According to DFT-PBE, Ti3Ba3O8 [C2/m] (uniaxial strain ∥ [100]: +2%) has a density of states within about 0.4 eV of the Fermi level of 0.307 states/eV per atom, a spin polarisation near the Fermi level of 45.22 %, a largest spin moment on one atom of 0.514 μB, an energy relative to the unstrained cell of 3.081 meV/atom and a uniaxial stress, positive in tension of 3.473 GPa. At the DFT-PBEsol level, NbLiO2 [P3m1] shows a density of states within about 0.4 eV of the Fermi level of 0.270 states/eV per atom and an energy relative to the P63/mmc order of 274.2 meV/atom. According to DFT-r2SCAN, B2 MgY [Pm-3m] (started as Pmma) has a density of states within about 0.4 eV of the Fermi level of 0.972 states/eV per atom, a shear modulus (Hill average) of 27.64 GPa, a Young's modulus (Hill average) of 68.48 GPa, an energy relative to the CsCl type structure of 0.070 meV/atom, a Poisson's ratio (Hill average) of 0.239 and a longitudinal speed of sound in a polycrystal of 4.878 km/s. As measured, it has a shear modulus of 26.8 GPa (Voigt average from measured stiffnesses). At the DFT-PBEsol level, Al3Mn6ZrAs3 [P-6m2] ((0001)-plane biaxial strain: +1.5%) shows a density of states within about 0.4 eV of the Fermi level of 0.616 states/eV per atom, a spin polarisation near the Fermi level of 6.50 %, a largest spin moment on one atom of 2.039 μB, an energy relative to the unstrained cell of 6.616 meV/atom and a mean in-plane stress, positive in tension of 5.225 GPa. According to rev-vdW-DF2, ReMo2TiS8 [P-6m2] (remark: doubtful) has a density of states within about 0.4 eV of the Fermi level of 0.295 states/eV per atom and a spin polarisation near the Fermi level of 16.55 %. At the DFT-r2SCAN level, Ag5Pb2O6 [P-31m] shows a density of states within about 0.4 eV of the Fermi level of 0.107 states/eV per atom. At the r²SCAN+rVV10 level, Al2Ta7TiC6 [P3m1] ((0001)-plane biaxial strain: -0.5%) shows a density of states within about 0.4 eV of the Fermi level of 0.243 states/eV per atom. At the DFT-PBEsol level, Nb2ZrPb3O9 [Pm] shows a density of states within about 0.4 eV of the Fermi level of 0.294 states/eV per atom. At the WC level, PbSi11 [P3m1] (remark: doubtful) shows a density of states within about 0.4 eV of the Fermi level of 0.113 states/eV per atom. At the DFT-PBE level, ZrNb5C6 [R32] (at 3 GPa) (remark: doubtful: the average over energy may be far from the value at the Fermi level itself, and can even change the other way) shows a density of states within about 0.4 eV of the Fermi level of 0.736 states/eV per atom. At the DFT (LDA) level, Ni4CoSi10 [R-3m] (+2% strain along [0001], no Poisson relaxation) shows a density of states within about 0.4 eV of the Fermi level of 0.231 states/eV per atom, an energy relative to the unstrained cell of 4.742 meV/atom and a uniaxial stress, positive in tension of 5.737 GPa. At the DFT-PBEsol level, ReMoS2Te2 [Imm2] (+2% biaxial (001) strain at constant perpendicular cell length) (remark: doubtful) shows a density of states within about 0.4 eV of the Fermi level of 0.408 states/eV per atom.